Computed values

hybrid DFT (HSE06) gives Sr4Al6O13 (I-43m, No. 217) a calculated E_g of 4.89 eV.
DFT (r2SCAN) gives interstitial Li in Sr3W2O9 (C2/c) (remark: may include the filling of a band) a binding energy of a single interstitial Li atom of 0.06 eV and an intercalation voltage for one added Li atom of 0.06 V.